Formula & Symmetry & Method & Result \\
\hline
LiPF$_{6}$ & #148 & r²SCAN & electric field gradient (EFG) V$_{zz}$ at fluorine nuclei 20.0 ×10²¹ V/m²; EFG asymmetry (F) 0.05 \\
Y$_{8}$SiP$_{3}$Te$_{4}$ & #166 & r²SCAN+rVV10 & nearest-neighbour Y–P distance 2.81 Å; nearest-neighbour Y–Si distance 2.83 Å; nearest-neighbour Y–Te distance 3.12 Å \\